compound, space group, functional, remark, energy relative to the composition-weighted average of Cu3SbSe4 and Cu3SbTe4 in their I-42m forms [meV/atom]
Cu3SbTe2Se2, C2, SG4, doubtful: it includes the strain energy of another functional's geometry, 5.320